{"compound": "(110)-oriented rock-salt BiY surface", "system": "slab thickness = 6.6 Å", "method": "r2SCAN", "density of states within about 0.2 eV of the Fermi level [states/eV per atom]": 0.352}
{"compound": "C2NbTi", "space_group": "#166", "method": "PBE", "density of states within about 0.2 eV of the Fermi level [states/eV per atom]": 0.314, "mean Fermi velocity [10⁵ m/s]": 6.173}
{"compound": "TaW6", "space_group": "C2/m", "system": "(001) surface, 7.0 Å film", "method": "PBE", "density of states within about 0.2 eV of the Fermi level [states/eV per atom]": 0.762}
{"compound": "(111)-oriented alpha′-Ag3In surface", "system": "slab thickness = 14.7 Å", "method": "r2SCAN+SOC", "remark": "doubtful", "density of states within about 0.2 eV of the Fermi level [states/eV per atom]": 0.432}